DFT results

When the reaction O-H* + Hf(MeCp)2Me(OMe) → O-Hf(MeCp)2Me* + MeOH (Hf(MeCp)2Me(OMe) = methoxo(methyl)bis(methylcyclopentadienyl)hafnium) at a full inhibitor layer of acetylacetone (enol) (bound by Hacac + OH* → C5H7O2* + H2O; 3.3 per nm²), less one molecule per cell, on a-HfO2 (6.7 OH/nm²) (1.19 nm² cell) is calculated with ωB97M-V//r2SCAN+rVV10 (remark: not checked against measurements; a spectator ligand has slipped on or left its metal; a surface atom is drawn up, over an unknown barrier; one patch of a glass that a learned potential made), the reaction energy (from the separated reactants to the adsorbed products) is 0.94 eV.
We ran HSE06 ΔSCF on r2SCAN+rVV10 geometries on a C atom (bonded to H and 2 C, and to Si of the surface; one of 2 alike) of intact adsorbed pyridine on bare (0001) face of beta-Si3N4 (coverage 0.67 per nm²) (remark: not checked against measurements; the surface is metastable, as it has a lower form) and found that its core-level C 1s binding-energy shift (relative to C bonded to H and 2 C in gaseous pyridine, 1.39 and 1.39 Å from its heavy neighbours) is -1.11 eV.
When a slab model of the monoclinic Hf0.5Zr0.5O2 (-111) surface (P21/c, free-standing, 5 cation layers) (Hf and Zr in alternate planes, with 6 H2O taken up on each face per 44 Å² cell) is calculated with one-shot HSE06 on r2SCAN+rVV10 orbitals and geometries (remark: not checked against measurements; some molecules are loosely bound and turn easily; sensitive to the arrangement of H; the k-mesh can miss a band edge), the ionisation energy (face with the higher vacuum level) is 6.33 eV, the ionisation energy (face with the lower vacuum level) is 6.29 eV, the electron affinity (face with the higher vacuum level) is 0.81 eV, the electron affinity (face with the lower vacuum level) is 0.77 eV and the theoretical band gap (counting any surface states) is 5.52 eV.
When acid hydrolysis of the Si–N bond in the silicon nitride cluster model Si(OH)3-N(SiH3)2 by H3O⁺ in aqueous solution (3 further explicit waters, etchant at 1 mol/L, associative path) is calculated with DLPNO-CCSD(T)/CBS//B3LYP-D4 plus ωB97M-V/SMD solvation (remark: this method missed its lab check; the change with temperature is unreliable; ωB97M-V's Si-N barriers are far below those from measured etch rates), the log10 of the Eyring rate per bond in s⁻¹ (80 °C, 1 mol/L of etchant) is 0.6 and the log10 of the Eyring rate per bond in s⁻¹ (160 °C, 1 mol/L of etchant) is 0.9.
We ran PW6B95-D3(BJ)//ωB97X-D3(BJ) on the reactant-complex minimum on the gas-phase potential energy surface for the addition MoO2Br2 + N2H4 → MoO(NH2NH)(OH)Br2 (singlet) (remark: not checked against measurements) and found that its enthalpy at 298 K relative to the separated reactants is -76.7 kJ/mol.
We ran LAK on r2SCAN geometries on an O atom (bonded to 4 In; to 4 In and 1 Zn without the defect; 2.56 Å from the defect) at an O vacancy holding two H (charge +2; as one H on metal and a hydroxyl; the missing O was bonded to 2 In and 1 Ga; nearest metals Ga at 1.9 Å, In at 2.0 Å, In at 2.3 Å, Ga at 3.3 Å and Zn at 3.6 Å) in amorphous InGaZnO4 (cooled at 3 K/ps) (remark: such values missed their lab check; a learned potential made the glass; the sign means little, as η is near 1) and found that its quadrupole coupling C_Q of ¹⁷O is 3.04 MHz.
When the reaction Si-O + HF → Si-F + H-O of one molecule with one Si-O bond in a-SiOₓ (x = 1.75, Si40O70 model) (at one 1.62 Å bond picked as typical, with the attacked Si bonded to 4 O, and the leaving O to 2 Si at an angle of 125° to the bond, in the product) is calculated with r2SCAN+rVV10 (remark: the glass is a bond-switching model; the attacked bond doesn't fully break), the distance from the attacked Si to the leaving O is 2.07 Å, the distance from the attacked Si to the molecule's F is 1.60 Å, the distance from the molecule's F to the transferred H is 2.38 Å and the distance from the leaving O to the transferred H is 0.98 Å.
We ran r2SCAN on HSE06 geometries on a germanium–hydrogen defect pair (Ge_Si–H_i) in α-quartz SiO2 (charge 0, spin 1/2, about C1 symmetry, nucleus: O with 1 Si at 1.60 Å and 1 Ge at 1.74 Å, 1.74 Å from the atom with the most spin) (remark: this charge is never the stable one; in a test radical the isotropic part was over 25% off the all-electron value) and found that its isotropic ¹⁷O hyperfine coupling a is -89.2 MHz and its axial ¹⁷O hyperfine coupling b (A∥ = a + 2b) is -16.0 MHz.
We ran r2SCAN+rVV10//rev-vdW-DF2 on c-C5H5(a) + O(a) → c-[CCHCHCHCH](a) + OH(a) on Ru(10-11) (remark: not checked against measurements) and found that its reaction energy (each species adsorbed separately) is 0.57 eV.
When the Σ39 (752)[-111] symmetric tilt grain boundary in diamond-cubic Si is calculated with HSE (remark: from thin grains and few k-points, so it can be tenths of an eV off), the theoretical band gap is 1.42 eV, the highest occupied level relative to the bulk valence band maximum is -0.05 eV and the lowest empty level relative to the bulk conduction band minimum is 0.23 eV.
When a missing silicon atom in 4H-SiC in P63mc (in its lowest form at each charge) is calculated with r²SCAN (remark: not checked against measurements), the relaxation volume (charge -1, Fermi level at the valence band top) is 2.4 Å³, the relaxation volume (charge -1, Fermi level at the conduction band bottom) is 2.1 Å³, the slope of the formation energy with tensile biaxial strain in the (001) plane (charge -1, Fermi level at the valence band top) is -32 meV/% and the slope of the formation energy with tensile strain under uniaxial stress along [100] (charge -1, Fermi level at the valence band top) is -13 meV/%.
We ran HSE06 on r2SCAN+rVV10 geometries on anatase-phase TiO2 in which 1 Lu and 1 Ta replace Ti atoms in a cell of 8 formula units (lowest arrangement found, stress-free, space group P2) (remark: not checked against measurements; its symmetry isn't settled; 4f levels left out) and found that its theoretical band gap is 3.65 eV.
When Ge–H bond oxidation in GeH(GeH3)2-H (germanium cluster model) by aqueous H2O2 (no further explicit waters, etchant at 1 mol/L, one-step oxidation) is calculated with PBE0-D3(BJ)/SMD//B3LYP-D4 (remark: this method missed its lab check; a closed shell was kept, though an open one is lower), the Gibbs energy of the transition state relative to the separated reactants (Ge-O forms, H-O forms, Ge-H breaks, O-O breaks and H transfer, 25 °C) is 124.3 kJ/mol.
When the H2 interstitial in amorphous In-Ga oxide with a cation ratio of In:Ga = 1:2 (mean over sites beside voids) is calculated with r2SCAN + transition-state theory (remark: a learned potential made the glass; not checked against measurements), the log10 of the lowest-barrier hop's rate per second (charge 0, H2 moves to another place, at 100 °C) is -2.1, the log10 of the lowest-barrier hop's rate per second (charge 0, H2 moves to another place, at 250 °C) is 2.0 and the log10 of the lowest-barrier hop's rate per second (charge 0, H2 moves to another place, at 400 °C) is 4.3.
We ran ωB97X-D3(BJ) on gaseous GaH2(SMe)⁻ (doublet, anion of: dihydrido(methanethiolato)gallium) and found that its Hirshfeld charge on the Ga atom is -0.15 e, its Hirshfeld charge on each lone H on the central Ga is -0.21 e, its Hirshfeld charge on the methanethiolato ligand is -0.44 e, its Hirshfeld spin population on the Ga atom is 0.76, its Hirshfeld spin population on each lone H on the central Ga is 0.06 and its Hirshfeld spin population on the methanethiolato ligand is 0.12.
We ran r²SCAN on an O atom (bonded to 2 Ga and 1 Zn; 3.95 Å from the defect) at interstitial H (charge -1; as a hydroxyl; nearest metals Ga at 2.4 Å, Zn at 2.5 Å, Zn at 2.5 Å, In at 2.6 Å and Ga at 2.8 Å) in amorphous In-Ga-Zn oxide (In:Ga:Zn = 1:2:1) (remark: not checked against measurements; a learned potential made the glass; metals trap two of the electrons, and in HSE06 such forms are almost never as stable as charge +1; without the cell's charged background, about 0.2 eV higher per unit of positive charge; with the core hole its sign may differ) and found that its initial-state O 1s binding-energy shift (relative to its element's mean in the defect-free film) is 0.03 eV and its initial-state O 1s binding-energy shift (relative to the same atom without the defect) is -0.07 eV.
We ran r2SCAN+rVV10 on HF adsorbed on bare Cu(111) (coverage 1.14 per nm², intact) and found that its shortest nonbonded distance from adsorbate F to surface Cu is 2.62 Å and its largest change in F-H bond length on adsorption is 0.013 Å.
When the reaction O-H* + HfCl4 → O-HfCl3* + HCl at a full inhibitor layer of aniline (bound by aniline + OH* → C6H6N* + H2O; 2.7 per nm²), less one molecule per cell, on a-TiO2 (4.1 OH/nm²) (1.46 nm² cell, gas at 10 Pa) is calculated with transition-state theory on rev-vdW-DF2//r2SCAN+rVV10 (remark: not checked against measurements; one patch of a glass that a learned potential made; with estimated vibrations), the log10 of the net rate per site in s⁻¹, ignoring competing reactions (150 °C) is 3.9, the log10 of the net rate per site in s⁻¹, ignoring competing reactions (250 °C) is 4.1 and the log10 of the net rate per site in s⁻¹, ignoring competing reactions (350 °C) is 4.1.
When CO on θ = 0.5 ML O (threefold hollows, 2×1) on Mo(110) (coverage 0.89 per nm², intact) is calculated with vdW-DF2 (remark: not checked against measurements), the adsorption energy (negative if bound) is -0.83 eV.
When gaseous GaH(NEtMe) (name: (ethylmethylamido)hydridogallium) is calculated with r2SCAN-D4//ωB97X-D3(BJ) (remark: not checked against measurements), the vertical ionization energy is 7.63 eV, the adiabatic ionization energy is 6.37 eV, the vertical electron affinity is 0.66 eV, the adiabatic electron affinity is 1.25 eV and the anion vertical detachment energy is 1.59 eV.
When Cu on Ta's site in amorphous Ru50Ta50 (mean over sites) is calculated with PBEsol on r2SCAN geometries (remark: not checked against measurements; a learned potential made the glass; only 2 sites gave a value; sites were chosen for an easy hop of the host's atom), the binding energy to a neighbouring Ta vacancy (positive if they attract) is -0.04 eV and the barrier to hop into a neighbouring Ta vacancy is 0.43 eV.
When interstitial titanium in cadmoselite (CdSe) is calculated with DD-RSH-CAM (remark: a lower state may be missing; spin-orbit coupling matters here, and is left out; less sure for a partly filled d or f shell; this method missed its lab check), the transition level above valence band (+3/+2) is 0.33 eV and the transition level below conduction band (+3/+2) is 1.77 eV.
When gaseous GeCl2(OMe) (name: dichloro(methoxo)germanium) is calculated with ωB97X-D3(BJ), the shortest Ge-Cl distance (center to ligand) is 2.141 Å, the longest Ge-Cl distance (center to ligand) is 2.161 Å, the Ge-O distance is 1.763 Å, the Cl-Ge-Cl angle is 109 degrees, the smallest Cl-Ge-O angle is 105 degrees and the largest Cl-Ge-O angle is 108 degrees.
When the reaction Ta(CH3O)3(NH3)* → Ta(CH3O)3* + NH3* on N-terminated ε-TaN(10-11) is calculated with r2SCAN+rVV10//rev-vdW-DF2 (remark: this method puts whole depositions too far uphill), the reaction energy (each species adsorbed separately) is -0.74 eV.
When the gas-phase reaction Ta(OEt)5 → Ta(OEt)4 + OEt is calculated with a collision-limit estimate on ωB97M(2)//PBE0-D3(BJ) (remark: not checked against measurements), the log10 of an upper bound on the high-pressure rate constant in s⁻¹ (200 °C) is -27.4, the log10 of an upper bound on the high-pressure rate constant in s⁻¹ (300 °C) is -18.9 and the log10 of an upper bound on the high-pressure rate constant in s⁻¹ (400 °C) is -12.9.
When one NH3 molecule in P-doped silica glass (PSG, atomic P/Si = 1/8, Si32P4O74 supercell) (at one cell's lowest site, centred 2.41 Å from the nearest atom of the undisturbed glass, closest contact H to O 1.80 Å, at rest) is calculated with r2SCAN+rVV10 (remark: the glass is a bond-switching model), the harmonic wavenumber of the guest with the glass held still (7th highest mode) is 790 cm-1, the harmonic wavenumber of the guest with the glass held still (8th highest mode) is 730 cm-1, the harmonic wavenumber of the guest with the glass held still (9th highest mode) is 400 cm-1, the harmonic wavenumber of the guest with the glass held still (10th highest mode) is 340 cm-1, the harmonic wavenumber of the guest with the glass held still (11th highest mode) is 300 cm-1 and the harmonic wavenumber of the guest with the glass held still (12th highest mode) is 180 cm-1.
We ran r²SCAN on an O atom (bonded to 3 In; 1.92 Å from the defect) at interstitial H (charge -1; as a hydroxyl; nearest metals Ga at 2.4 Å, In at 2.8 Å, In at 3.0 Å, In at 3.1 Å and In at 3.1 Å) in non-crystalline In–Ga–Zn oxide with [In]:[Ga]:[Zn] = 10:1:1 (remark: not checked against measurements; a learned potential made the glass; metals trap two of the electrons, and in HSE06 such forms are almost never as stable as charge +1; includes a lasting rearrangement of the glass; without the cell's charged background, about 0.2 eV higher per unit of positive charge; with the core hole its sign may differ) and found that its initial-state O 1s binding-energy shift (relative to its element's mean in the defect-free film) is -0.18 eV and its initial-state O 1s binding-energy shift (relative to the same atom without the defect) is 0.21 eV.
We ran r2SCAN+rVV10 on wurtzite-structure Ga0.75Sc0.25N with 12.5% of its cation sites occupied by B (stress-free, one quasi-random Ga30Sc12B6N48 cell) (remark: not checked against measurements) and found that its electromechanical coupling kt² is 12.4 %.
We ran ωB97X-D3(BJ) on gaseous SeCl(NCO)⁺ (doublet, cation of: chloro(isocyanato)selenium) and found that its zero-point energy is 0.409 eV, its lowest harmonic wavenumber is 82 cm-1 and its highest harmonic wavenumber is 2362 cm-1.
When the gas-phase dissociation TaCl5(SMe2)⁻ → TaCl5⁻ + Me2S is calculated with ωB97M-V//ωB97X-D3(BJ) (remark: not checked against measurements), the dissociation energy at 0 K is 0.72 eV.
When InMe3 adsorbed on amorphous Al2O3 with 7.2 F per nm² (coverage 0.90 per nm², intact) is calculated with RPBE-D3//r2SCAN+rVV10 (remark: not checked against measurements; one small patch, and a learned potential made the glass; the surface is metastable, as it has a lower form; at best metastable, as a reacted form is lower in r2SCAN+rVV10; a bond of the surface opens), the adsorption energy (negative if bound) is -0.76 eV.
We ran r2SCAN+rVV10 on the etch step (*Ge)(*GeH)2GeH + H2O(g) → (*GeH)2GeH(OH) + *GeH (H2O breaking the Ge-Ge back bond) on (110) surface of germanium with every outermost atom terminated by a single hydrogen atom (1.36 nm² cell) (remark: not checked against measurements) and found that its adsorption energy before reaction (negative if bound) is -0.15 eV and its reaction energy (from the separated reactants to the product) is 0.59 eV.